1. AlGaMn (space group P42/mmc, tetragonal): DFT-PBEsol volume 15.6 Å³ per atom
2. Pd2Si2Sr (space group P4/nmm, tetragonal): MS2 N(E) within ~0.2 eV of E_F 0.457 states/eV per atom
3. Ag2HgS3SeSi (space group Cm, monoclinic): DFT (r2SCAN) computed direct band gap 0.854 eV
4. Ge5Se7 (space group C2/m, monoclinic), [100] axis strained by +3%, remaining dimensions unchanged: WC (remark: doubtful) N(E) within ~0.4 eV of E_F 0.297 states/eV per atom